Relaxed structures from a DFT study of an O dangling bond (backed by one Si) near the interface of SiO2 on the polar faces of 4H-SiC

They can include metastable forms and reference structures, such as a clean host or a free molecule. Learned potentials proposed many of the starting structures, and made any amorphous part.

A reaction's end (C91H9O63Si120, charge +1), relaxed in r2SCAN:
283
Lattice="11.0972 0 0 -0.4268 11.089 0 -0.8096 0.6209 25.9901" pbc="T T T"
C 4.062 4.64 0.505
C 4.932 1.639 0.649
C 3.172 7.629 0.626
C 7.961 1.045 0.736
C 0.973 5.305 0.727
C 6.159 6.867 0.7
C 8.277 9.031 0.703
C 10.851 0.116 0.762
C 1.886 2.387 0.759
C 10.014 3.055 0.785
C 7.034 3.894 0.778
C 9.184 6.07 0.815
C 0.183 8.293 0.803
C 5.304 9.82 0.784
C 2.318 10.564 0.757
Si 3.626 2.904 1.231
Si 2.755 5.857 1.167
Si 6.596 2.179 1.345
Si 5.739 5.134 1.29
Si 7.855 7.325 1.349
Si 4.878 8.089 1.329
Si 1.897 8.822 1.338
Si 7.034 10.325 1.267
Si 1.459 0.665 1.374
Si 0.605 3.583 1.38
Si 8.739 4.321 1.388
Si -0.224 6.589 1.433
Si 9.983 9.504 1.374
Si 4.034 11.047 1.358
Si 9.634 1.369 1.492
C 2.751 5.847 3.129
C 6.596 2.156 3.237
C 3.62 2.904 3.164
C 5.73 5.116 3.196
C 7.877 7.322 3.236
C 4.88 8.076 3.218
C 1.906 8.809 3.231
C 7.036 10.316 3.194
C 4.036 11.041 3.241
C 1.469 0.673 3.259
C 9.603 1.393 3.332
C 0.619 3.614 3.264
C 8.737 4.36 3.266
C -0.221 6.575 3.29
C 10.001 9.526 3.26
Si 5.311 3.391 3.838
Si 2.339 4.129 3.819
Si 4.45 6.344 3.82
Si 1.497 7.076 3.847
Si 6.594 8.575 3.833
Si 6.172 0.435 3.857
Si 3.185 1.183 3.85
Si 0.211 1.901 3.918
Si 8.3 2.637 3.89
Si 10.446 4.848 3.891
Si 7.439 5.598 3.853
Si 9.583 7.808 3.885
Si 3.607 9.312 3.859
Si 0.62 10.031 3.874
Si 8.728 10.757 3.897
C 5.314 3.385 5.746
C 2.34 4.128 5.741
C 4.456 6.346 5.732
C 6.594 8.57 5.74
C 6.172 0.426 5.757
C 3.186 1.177 5.757
C 0.202 1.903 5.8
C 8.299 2.638 5.778
C 10.443 4.854 5.778
C 7.444 5.6 5.753
C 1.492 7.078 5.75
C 9.587 7.812 5.773
C 3.608 9.31 5.759
C 0.624 10.035 5.772
C 8.728 10.764 5.785
Si 1.484 0.673 6.397
Si 9.583 1.406 6.394
Si 6.587 2.146 6.38
Si 3.613 2.895 6.38
Si 0.636 3.632 6.389
Si 8.729 4.367 6.378
Si 5.732 5.113 6.361
Si 2.761 5.849 6.376
Si -0.218 6.583 6.374
Si 7.87 7.331 6.363
Si 4.885 8.073 6.362
Si 1.908 8.803 6.384
Si 10.015 9.538 6.393
Si 7.017 10.286 6.389
Si 4.038 11.033 6.384
C 1.484 0.675 8.291
C 9.582 1.409 8.281
C 6.586 2.141 8.275
C 3.615 2.888 8.285
C 0.636 3.631 8.284
C 8.731 4.367 8.268
C 5.731 5.113 8.259
C 2.756 5.849 8.279
C -0.217 6.586 8.262
C 7.87 7.337 8.253
C 4.885 8.074 8.262
C 1.907 8.803 8.282
C 10.018 9.543 8.283
C 7.016 10.291 8.286
C 4.038 11.031 8.289
Si 7.877 0.927 8.918
Si 4.888 1.66 8.942
Si 1.914 2.402 8.921
Si 10.025 3.128 8.889
Si 7.008 3.867 8.86
Si 4.024 4.612 8.9
Si 1.053 5.354 8.914
Si 9.164 6.109 8.851
Si 6.16 6.845 8.871
Si 3.188 7.573 8.909
Si 0.2 8.305 8.905
Si 8.303 9.064 8.887
Si 5.311 9.794 8.915
Si 2.336 10.528 8.912
Si -0.656 11.273 8.906
C 6.999 3.865 10.739
C 9.156 6.115 10.728
C 7.884 0.933 10.831
C 1.917 2.406 10.828
C 10.026 3.128 10.791
C 4.014 4.611 10.812
C 1.05 5.348 10.828
C 6.159 6.848 10.772
C 3.192 7.574 10.82
C 0.195 8.293 10.806
C 8.304 9.078 10.787
C 5.313 9.795 10.824
C 2.336 10.526 10.804
C -0.654 11.278 10.798
C 4.893 1.661 10.886
Si 8.717 4.377 11.249
Si 5.728 5.106 11.324
Si 7.878 7.35 11.325
Si 1.486 0.673 11.41
Si -0.248 6.56 11.428
Si 1.901 8.805 11.424
Si 10.026 9.55 11.4
Si 7.018 10.298 11.439
Si 9.598 1.412 11.456
Si 6.621 2.165 11.478
Si 3.606 2.902 11.506
Si 0.628 3.62 11.459
Si 2.755 5.856 11.455
Si 4.892 8.079 11.456
Si 4.027 11.005 11.485
C 8.682 4.406 13.078
C 5.734 5.111 13.222
C 7.877 7.356 13.249
C 1.502 0.666 13.267
C -0.279 6.51 13.35
C 1.883 8.798 13.299
C 10.026 9.544 13.274
C 7.022 10.303 13.329
C 9.622 1.417 13.399
C 6.662 2.181 13.431
C 0.61 3.598 13.375
C 2.768 5.869 13.365
C 4.907 8.076 13.401
C 4.03 10.988 13.408
C 3.611 2.928 13.484
Si 7.443 5.625 13.455
Si 10.307 4.733 13.941
Si 4.505 6.339 13.925
Si 1.425 7.086 13.923
Si 9.606 7.81 13.862
Si 0.631 10.041 13.896
Si 8.742 10.762 13.931
Si 6.171 0.435 13.987
Si 3.179 1.147 13.976
Si 0.258 1.85 13.988
Si 8.445 2.781 13.983
Si 5.379 3.417 13.975
Si 2.262 4.195 14.048
Si 6.626 8.584 13.966
Si 3.551 9.232 14.047
C 9.382 3.819 15.395
H 1.275 7.172 15.369
O 4.795 6.182 15.538
O 9.489 7.919 15.486
O 0.687 10.198 15.541
O 6.058 0.418 15.598
O 2.973 1.022 15.604
O 0.443 1.631 15.649
O 5.629 3.698 15.581
O 6.968 8.577 15.589
O 8.739 10.513 15.565
O 1.959 4.492 15.654
O 3.335 8.941 15.661
H 8.646 4.5 15.845
Si 8.465 9.009 16.146
Si 1.55 0.531 16.235
H 9.948 3.368 16.203
Si 5.197 4.948 16.527
H 10.355 1.593 17.124
Si 2.396 5.125 17.098
O 2.462 6.741 17.096
Si 3.088 8.244 17.129
Si 6.224 0.734 17.165
O 7.454 1.769 17.315
O 3.879 4.535 17.355
O 4.885 1.446 17.747
O 6.266 5.333 17.663
O 8.739 8.951 17.707
O 4.552 8.173 17.793
O 1.231 11.498 17.833
O 6.091 10.391 17.876
O 9.998 1.477 18.013
O 2.095 9.102 18.074
O 1.51 4.576 18.329
Si 8.591 2.14 18.41
O 8.719 3.763 18.517
O 8.949 6.472 18.69
Si 5.582 9.059 18.658
Si 8.392 7.976 18.952
Si 1.482 10.322 18.956
Si 4.562 2.214 19.146
O 6.78 8.055 19.065
O 3.002 2.608 19.278
Si 5.888 5.047 19.264
O 5.502 3.486 19.376
Si 8.709 5.068 19.484
O 0.064 10.015 19.65
Si 1.888 3.703 19.663
H 4.823 5.924 19.741
O 8.117 1.463 19.799
O 4.848 9.554 19.991
O 7.234 5.231 20.139
O 0.533 2.994 20.197
O 2.509 10.675 20.176
O 4.977 1.167 20.294
O 9.06 8.578 20.276
O 9.81 4.864 20.638
Si 4.061 10.771 20.684
Si 10.091 9.694 20.821
O 2.437 4.66 20.878
Si 8.659 1.168 21.291
Si -0.51 3.599 21.298
O 9.241 10.985 21.298
O 9.527 2.473 21.726
O 1.051 6.707 21.752
O -0.228 9.037 22.08
O 7.351 0.935 22.233
Si 1.653 5.258 22.177
O 4.521 10.674 22.233
O 0.415 4.222 22.496
Si 0.196 7.646 22.76
Si 5.621 11.527 23.084
O 9.968 6.803 23.204
O 2.534 5.523 23.509
O 5.219 1.575 23.843
O 1.145 7.922 24.05
O 8.834 4.467 24.101
O 4.106 3.707 24.225
O 9.768 2.039 24.318
O 5.084 5.994 24.314
O 3.94 8.187 24.27
O 6.683 8.248 24.28
O 2.391 10.123 24.335
O 8.707 10.383 24.333
O 6.155 10.653 24.321
O -0.001 11.24 24.333
O 2.618 1.591 24.369
Si 9.592 5.884 24.472
Si 3.68 5.184 24.606
Si 4.071 2.212 24.754
Si 5.325 7.518 24.82
Si 2.445 8.567 24.765
Si 7.318 9.673 24.838
Si 1.499 11.324 24.902
Si 9.633 11.632 24.886
Si 8.799 3.128 25.045
O 7.448 2.144 25.328
O -0.091 5.669 25.287
O 8.552 6.771 25.357
H 0.995 3.02 25.653
H 6.257 4.503 25.673
H -0.647 8.866 25.697
H 4.462 10.451 25.682

A reaction's end (C91H9O63Si120, charge +1), relaxed in r2SCAN:
283
Lattice="11.0972 0 0 -0.4268 11.089 0 -0.8096 0.6209 25.9901" pbc="T T T"
C 4.058 4.63 0.5
C 4.926 1.63 0.635
C 3.167 7.622 0.613
C 10.846 0.108 0.747
C 7.957 1.039 0.718
C 1.881 2.38 0.745
C 0.963 5.294 0.706
C 6.155 6.859 0.688
C 8.273 9.024 0.69
C 2.313 10.558 0.742
C 10.007 3.045 0.769
C 7.026 3.885 0.765
C 9.182 6.06 0.791
C 0.181 8.286 0.787
C 5.298 9.813 0.769
Si 3.621 2.896 1.221
Si 2.75 5.854 1.155
Si 6.586 2.171 1.333
Si 5.732 5.129 1.282
Si 7.846 7.324 1.338
Si 4.871 8.083 1.317
Si 1.893 8.819 1.326
Si 7.026 10.319 1.251
Si 4.026 11.041 1.346
Si 1.453 0.658 1.362
Si 0.596 3.574 1.369
Si 8.731 4.311 1.373
Si -0.23 6.589 1.422
Si 9.977 9.5 1.361
Si 9.628 1.361 1.48
C 2.744 5.84 3.114
C 1.464 0.666 3.247
C 6.59 2.147 3.223
C 3.615 2.894 3.153
C 0.614 3.606 3.25
C 8.731 4.353 3.249
C 5.724 5.108 3.185
C 7.873 7.314 3.221
C 4.873 8.068 3.204
C 1.901 8.803 3.218
C 9.997 9.518 3.246
C 7.03 10.308 3.177
C 4.03 11.032 3.229
C 9.598 1.385 3.317
C -0.225 6.568 3.274
Si 6.164 0.426 3.849
Si 3.178 1.176 3.845
Si 5.303 3.384 3.831
Si 2.335 4.124 3.81
Si 7.432 5.591 3.843
Si 4.442 6.339 3.812
Si 1.493 7.072 3.84
Si 6.585 8.57 3.824
Si 0.205 1.893 3.909
Si 8.292 2.63 3.877
Si 10.439 4.841 3.879
Si 9.576 7.804 3.877
Si 3.601 9.305 3.853
Si 0.614 10.025 3.868
Si 8.72 10.749 3.886
C 6.165 0.413 5.744
C 5.308 3.377 5.733
C 2.338 4.123 5.725
C 7.438 5.593 5.736
C 4.449 6.34 5.718
C 1.489 7.071 5.737
C 6.585 8.562 5.725
C 3.603 9.301 5.75
C 3.18 1.169 5.75
C 0.196 1.895 5.786
C 8.292 2.629 5.76
C 10.438 4.847 5.76
C 9.581 7.805 5.76
C 0.618 10.027 5.765
C 8.72 10.752 5.769
Si 1.478 0.666 6.397
Si 9.575 1.393 6.38
Si 6.582 2.133 6.37
Si 3.608 2.888 6.38
Si 0.635 3.626 6.375
Si 8.724 4.358 6.365
Si 5.725 5.107 6.353
Si 2.758 5.841 6.375
Si -0.219 6.576 6.365
Si 7.861 7.324 6.355
Si 4.88 8.064 6.364
Si 1.904 8.795 6.383
Si 10.008 9.529 6.393
Si 7.012 10.274 6.388
Si 4.033 11.023 6.383
C 8.726 4.358 8.243
C 5.72 5.112 8.237
C -0.217 6.582 8.242
C 7.857 7.333 8.231
C 1.474 0.671 8.288
C 9.572 1.392 8.254
C 6.575 2.126 8.254
C 3.608 2.886 8.28
C 0.639 3.629 8.256
C 2.754 5.843 8.274
C 4.881 8.065 8.26
C 1.902 8.797 8.275
C 10.006 9.536 8.277
C 7.009 10.28 8.28
C 4.03 11.021 8.281
Si 6.987 3.856 8.835
Si 9.159 6.115 8.825
Si 7.87 0.916 8.917
Si 4.878 1.65 8.94
Si 1.906 2.4 8.928
Si 10.036 3.106 8.854
Si 4.028 4.607 8.918
Si 1.05 5.347 8.914
Si 6.16 6.83 8.887
Si 3.185 7.565 8.919
Si 0.195 8.3 8.904
Si 8.293 9.045 8.904
Si 5.305 9.783 8.923
Si 2.329 10.521 8.917
Si -0.667 11.265 8.911
C 10.048 3.095 10.717
C 6.976 3.849 10.684
C 9.156 6.123 10.672
C 7.872 0.924 10.824
C 1.901 2.413 10.832
C 4.029 4.61 10.823
C 1.046 5.346 10.822
C 6.158 6.832 10.781
C 3.186 7.57 10.825
C 0.187 8.297 10.793
C 8.289 9.047 10.796
C 5.303 9.786 10.826
C 2.322 10.524 10.804
C -0.675 11.277 10.799
C 4.873 1.651 10.867
Si 8.718 4.363 11.105
Si 1.463 0.679 11.421
Si 5.758 5.096 11.394
Si -0.267 6.565 11.41
Si 7.871 7.305 11.396
Si 1.886 8.804 11.437
Si 10.004 9.548 11.41
Si 9.577 1.429 11.47
Si 6.597 2.166 11.461
Si 3.592 2.904 11.516
Si 0.596 3.63 11.476
Si 2.756 5.848 11.471
Si 4.893 8.065 11.476
Si 7.012 10.284 11.452
Si 4.013 11.002 11.494
C 8.741 4.33 12.826
C 1.473 0.676 13.267
C 5.809 5.076 13.264
C -0.292 6.533 13.307
C 7.895 7.268 13.284
C 1.87 8.798 13.309
C 10.011 9.559 13.274
C 7.016 10.278 13.334
C 9.579 1.452 13.435
C 6.614 2.173 13.385
C 0.562 3.634 13.421
C 2.781 5.86 13.373
C 4.916 8.054 13.411
C 4.013 10.979 13.41
C 3.58 2.918 13.471
Si 7.619 5.439 13.803
Si 8.342 2.882 13.901
Si 10.179 4.796 13.875
Si 4.553 6.299 13.943
Si 1.411 7.074 13.921
Si 9.587 7.817 13.864
Si 0.606 10.056 13.919
Si 6.162 0.428 13.986
Si 3.15 1.147 13.994
Si 0.222 1.881 14.016
Si 5.344 3.413 13.978
Si 6.656 8.529 13.981
Si 8.722 10.781 13.954
Si 2.246 4.197 14.074
Si 3.549 9.219 14.055
C 8.664 4.422 15.146
H 1.245 7.14 15.367
O 9.532 7.941 15.489
O 6.059 0.428 15.594
O 2.94 1.019 15.614
O 0.446 1.687 15.637
O 5.533 3.627 15.6
O 4.825 6.161 15.56
O 6.987 8.556 15.606
O 0.646 10.233 15.556
O 8.725 10.511 15.575
O 2.041 4.478 15.685
O 3.327 8.94 15.662
H 8.626 4.456 16.229
Si 8.484 9.005 16.155
Si 1.491 0.576 16.264
Si 5.22 4.914 16.541
H -0.401 4.378 16.827
H -0.28 3.65 16.893
Si 2.436 5.131 17.134
O 2.465 6.746 17.085
Si 3.091 8.245 17.133
Si 6.278 0.737 17.161
O 7.54 1.727 17.283
O 3.918 4.566 17.424
O 6.31 5.279 17.666
O 8.763 8.942 17.715
O 4.956 1.471 17.763
O 4.559 8.171 17.786
O 1.258 11.507 17.85
O 6.107 10.38 17.861
O 10.111 1.53 18.016
O 2.1 9.097 18.081
Si 8.685 2.101 18.389
O 1.581 4.615 18.399
O 8.69 3.739 18.541
Si 5.6 9.05 18.643
O 8.971 6.456 18.685
Si 8.406 7.956 18.946
Si 1.489 10.325 18.954
O 6.793 8.041 19.05
Si 4.605 2.213 19.166
O 3.039 2.591 19.295
Si 5.915 5.044 19.271
O 5.521 3.49 19.446
Si 8.719 5.051 19.48
O 0.073 10.006 19.65
Si 1.933 3.688 19.691
H 4.856 5.941 19.724
O 8.1 1.436 19.777
O 4.869 9.542 19.983
O 0.574 2.98 20.217
O 7.255 5.253 20.154
O 2.519 10.657 20.183
O 4.997 1.148 20.309
O 9.066 8.557 20.279
O 9.832 4.853 20.631
Si 4.073 10.751 20.674
Si 10.091 9.686 20.806
O 2.474 4.62 20.937
Si 8.657 1.154 21.256
Si -0.501 3.58 21.283
O 9.237 10.968 21.301
O 9.531 2.455 21.707
O 1.06 6.687 21.755
O -0.224 9.031 22.073
O 7.361 0.925 22.231
Si 1.648 5.234 22.191
O 4.527 10.646 22.231
O 0.4 4.21 22.508
Si 0.197 7.638 22.739
Si 5.625 11.514 23.061
O 9.963 6.799 23.188
O 2.507 5.513 23.541
O 5.218 1.557 23.833
O 1.133 7.917 24.044
O 8.818 4.463 24.093
O 4.115 3.7 24.221
O 9.76 2.031 24.307
O 5.079 5.985 24.309
O 3.936 8.181 24.26
O 6.683 8.236 24.274
O 2.391 10.117 24.326
O 8.709 10.367 24.326
O 6.154 10.648 24.315
O -0.004 11.234 24.321
O 2.612 1.589 24.359
Si 9.585 5.877 24.445
Si 3.676 5.173 24.601
Si 4.072 2.201 24.733
Si 2.437 8.559 24.745
Si 5.319 7.511 24.803
Si 7.314 9.666 24.82
Si 1.496 11.319 24.884
Si 9.628 11.622 24.865
Si 8.791 3.12 25.026
O 7.438 2.138 25.317
O -0.104 5.67 25.278
O 8.556 6.769 25.346
H 0.99 3.014 25.64
H 6.247 4.494 25.66
H -0.648 8.859 25.682
H 4.456 10.444 25.666
